{"compound": "CoNa2O4Sn", "space_group": "#10", "system": "Sb_Sn defect, 1 of 4 replaced", "method": "r²SCAN+rVV10", "ΔE_sub [eV]": 2.0}
{"compound": "Mg2SiO4 (magnesium orthosilicate)", "space_group": "#164", "system": "Nb_Si defect, 1 of 6 replaced", "method": "LAK", "remark": "doubtful: it includes the strain energy of another functional's geometry", "ΔE_sub [eV]": 3.5}
{"compound": "Ba4As", "space_group": "R-3m", "system": "Rb substituting for Ba (12-fold site), 1 in 28", "method": "r2SCAN meta-GGA", "ΔE_sub [eV]": 0.0}
{"compound": "Pb3HfZr2O9", "space_group": "P3m1", "system": "Sr substituting for Pb (site 3 of 3), 1 in 9", "method": "optB88-vdW", "remark": "doubtful: it includes the strain energy of another functional's geometry", "ΔE_sub [eV]": -4.1}
{"compound": "In7Y", "space_group": "#225", "system": "Cd_In defect (next to 10 In and 2 Y), 1 of 28 replaced", "method": "mBEEF", "remark": "doubtful: it includes the strain energy of another functional's geometry", "ΔE_sub [eV]": 0.1}
{"compound": "LaMgRhSi2", "space_group": "#119", "system": "Bi_Si defect, 1 of 10 replaced", "method": "DFT (PBEsol)", "ΔE_sub [eV]": 0.8}
{"compound": "AsGaPt5", "space_group": "#123", "system": "Ge_As defect, 1 of 4 replaced", "method": "HSE06 hybrid DFT", "ΔE_sub [eV]": -0.4}
{"compound": "zinc silicate-II", "system": "Te_Zn defect, 1 of 8 replaced", "method": "DFT (PBEsol)", "ΔE_sub [eV]": 4.4}
{"compound": "S5Se3Sn3Zr", "space_group": "#156", "system": "N_S defect (site 3 of 5), 1 of 15 replaced", "method": "HSE06+D3(BJ)", "ΔE_sub [eV]": 2.5}
{"compound": "Be3ZnTe4", "space_group": "P-43m", "system": "S substituting for Te, 1 in 32", "method": "OFR2", "remark": "doubtful: it includes the strain energy of another functional's geometry", "ΔE_sub [eV]": -0.8}
{"compound": "Pb5Sn2Se7", "space_group": "P-1", "system": "In substituting for Sn, 1 in 4", "method": "r2SCAN meta-GGA", "remark": "doubtful: it includes the strain energy of another functional's geometry", "ΔE_sub [eV]": -0.1}
{"compound": "AlHPRb", "space_group": "#186", "system": "As_P defect, 1 of 18 replaced", "method": "HSE06 hybrid DFT", "ΔE_sub [eV]": 0.1}
{"compound": "In2S3 (indium sulfide)", "space_group": "#167", "system": "Au_In defect, 1 of 12 replaced", "method": "DFT (PBEsol)", "ΔE_sub [eV]": 2.3}
{"compound": "Hf2S (dihafnium sulfide)", "space_group": "#164", "system": "Mo_Hf defect, 1 of 18 replaced", "method": "r²SCAN+SOC", "remark": "doubtful: it includes the strain energy of another functional's geometry", "ΔE_sub [eV]": 2.3}
{"compound": "LuO2", "space_group": "#12", "system": "Ca_Lu defect, 1 of 8 replaced", "method": "PET-OMat-S (machine-learned potential)", "ΔE_sub [eV]": 3.5}
{"compound": "Na4GeO4 (sodium orthogermanate)", "space_group": "#2", "system": "S_O defect (site 2 of 4), 1 of 16 replaced", "method": "MS-PBEl", "remark": "doubtful: it includes the strain energy of another functional's geometry", "ΔE_sub [eV]": 2.1}